DFT results

Crystal; Symmetry; Case; Theory; Remark; Result
NaS (disodium disulfide); No. 2; -; GGA-PBEsol; -; "lowest optical phonon at the zone centre (negative if imaginary) 108.6 cm⁻¹; mean electronic relative permittivity 3.985; long-wavelength refractive index (mean over directions) 1.996"
β-gallium monosulfide; No. 194; sheared by +1.2% between the [1-100] and [0001] axes; HSE06+D3; -; lowest optical phonon at the zone centre (negative if imaginary) 22.47 cm⁻¹
NiPdGe; No. 129; +1.5% strain applied along the [110] axis; rev-vdW-DF2; -; lowest optical phonon at the zone centre (negative if imaginary) 85.70 cm⁻¹
CuCsS; No. 63; -1.2% strain applied along the [010] axis; GGA-PBEsol; -; "lowest optical phonon at the zone centre (negative if imaginary) 31.04 cm⁻¹; mean electronic relative permittivity 4.401; long-wavelength refractive index (mean over directions) 2.098"
ilmenite-type zinc tin trioxide; -; +2.4% strain applied along the [0001] axis; PET-MAD-S 1.6 (machine-learned potential); -; lowest optical phonon at the zone centre (negative if imaginary) 112.2 cm⁻¹
Bi2Ca2Sr2S; No. 139; -3% strain applied along the [001] axis; HSE; -; lowest optical phonon at the zone centre (negative if imaginary) 41.90 cm⁻¹
A15 vanadium-gallium; -; -; PET-MAD-S 1.6 (machine-learned potential); -; lowest optical phonon at the zone centre (negative if imaginary) 100.9 cm⁻¹
La6As2PSb3; C2/m; -; r²SCAN; -; lowest optical phonon at the zone centre (negative if imaginary) 78.49 cm⁻¹
In4GaN4Sb; R3m; -; GGA-PBEsol; -; lowest optical phonon at the zone centre (negative if imaginary) 20.66 cm⁻¹
MgNiO2; I41/amd; -1% biaxial strain in the (001) plane; r²SCAN; not the ground state; lowest optical phonon at the zone centre (negative if imaginary) 200.9 cm⁻¹
Ag2ZnPbSe4; I-4; -; SevenNet-0 (machine-learned potential); -; lowest optical phonon at the zone centre (negative if imaginary) 28.11 cm⁻¹
GeSnS2; No. 12; -; r²SCAN; -; lowest optical phonon at the zone centre (negative if imaginary) -104.5 cm⁻¹
OsNaCsO4; No. 82; -; HSE; -; lowest optical phonon at the zone centre (negative if imaginary) 66.28 cm⁻¹
Ru3P2; No. 164; -; r²SCAN; -; lowest optical phonon at the zone centre (negative if imaginary) 141.4 cm⁻¹
SnGeSi6; No. 25; under 2 GPa pressure; HSE; -; lowest optical phonon at the zone centre (negative if imaginary) 76.24 cm⁻¹
AuPtPd2; No. 123; -; GGA-PBEsol; -; lowest optical phonon at the zone centre (negative if imaginary) 76.05 cm⁻¹
GaAlLi2I8; No. 5; +1.5% strain applied along the [001] axis; GGA-PBEsol; -; "lowest optical phonon at the zone centre (negative if imaginary) 21.36 cm⁻¹; mean electronic relative permittivity 3.768; long-wavelength refractive index (mean over directions) 1.941"
PdTe2 (palladium ditelluride); No. 164; +1% strain applied along the [11-20] axis; rev-vdW-DF2; -; lowest optical phonon at the zone centre (negative if imaginary) 75.60 cm⁻¹
zinc-blende indium(III) phosphide; -; sheared by +1.8% between the [001] and [110] axes; Vashishta (force field); -; lowest optical phonon at the zone centre (negative if imaginary) 318.5 cm⁻¹
MgBa3O4; No. 65; -; rigid-ion Morse (force field); -; lowest optical phonon at the zone centre (negative if imaginary) -169.7 cm⁻¹
LuKCs2Cl6; No. 225; -; r²SCAN; -; "lowest optical phonon at the zone centre (negative if imaginary) -35.20 cm⁻¹; mean electronic relative permittivity 2.515; long-wavelength refractive index (mean over directions) 1.586; birefringence (extraordinary less ordinary index) 0.000"
LaPtGe3; I4mm; -; HSE12s; -; lowest optical phonon at the zone centre (negative if imaginary) 79.64 cm⁻¹
Na2RbCsBrCl3; No. 8; -; r²SCAN; -; lowest optical phonon at the zone centre (negative if imaginary) 51.84 cm⁻¹
Co3Fe2Mn; No. 123; (110)-plane biaxial strain: +1.2%; GGA-PBEsol; -; lowest optical phonon at the zone centre (negative if imaginary) 146.0 cm⁻¹
wurtz-stannite CdAg2SiS4; -; (010)-plane biaxial strain: +1.6%; HSE; -; lowest optical phonon at the zone centre (negative if imaginary) 36.72 cm⁻¹
Zn5HgS4Te2; No. 146; sheared by +1.5% between the [11-20] and [0001] axes; r²SCAN; -; lowest optical phonon at the zone centre (negative if imaginary) 40.29 cm⁻¹
In7As2Sb5; No. 160; -; MACE-MPA-0+D3(BJ) (machine-learned potential); -; lowest optical phonon at the zone centre (negative if imaginary) 19.31 cm⁻¹
Al3In2PAs4; No. 119; -; GGA-PBEsol; -; lowest optical phonon at the zone centre (negative if imaginary) 46.59 cm⁻¹
CdCuOS; P4/nmm; +1.5% biaxial strain in the (100) plane, other dimensions held; HSE; -; lowest optical phonon at the zone centre (negative if imaginary) -66.57 cm⁻¹
Pb2ScNbO6; P4/mmm; -; GGA-PBEsol; -; lowest optical phonon at the zone centre (negative if imaginary) -194.8 cm⁻¹
GaAl3InCuO8; No. 160; (0001)-plane biaxial strain: -1.5%; GGA-PBEsol; -; lowest optical phonon at the zone centre (negative if imaginary) 88.16 cm⁻¹
Pt3Au2Cu; P-3m1; -; HSEsol; -; lowest optical phonon at the zone centre (negative if imaginary) 32.25 cm⁻¹